Calculated properties

* tetragonal BaZrN2 (barium zirconium nitride) (space group P4/nmm), at 12 GPa: BLYP (remark: doubtful) one-third of the trace of the high-frequency dielectric tensor 7.527, directionally averaged long-wavelength refractive index 2.744